Simulation summary

compound	case	functional	remark	H-Cl distance at the transition state (a bond that the reaction forms) [Å]	P-O distance at the transition state (a bond that the reaction forms) [Å]	H-O distance at the transition state (a bond that the reaction forms) [Å]	O-H distance at the transition state (a bond that the reaction breaks, shorter of two) [Å]	O-H distance at the transition state (a bond that the reaction breaks, longer of two) [Å]	P-Cl distance at the transition state (a bond that the reaction breaks) [Å]
amorphous SiO2 with 4.1×10¹⁴ OH/cm²	reaction O-H* + PCl3 → O-PCl2* + HCl, supercell area of 1.45 nm²	r²SCAN+rVV10	one patch of a glass that a learned potential made; the slab has a lower form	2.66	2.47	1.58	0.97	1.00	2.37